Computed values

compound; system; theory; remark; adiabatic electron affinity [eV]; anion vertical detachment energy [eV]
gaseous ZrCpF; name: (cyclopentadienyl)fluorozirconium; r²SCAN-D4//ωB97X-D3(BJ); "not checked against measurements; a ground state's spin is unsure"; 0.67; 0.70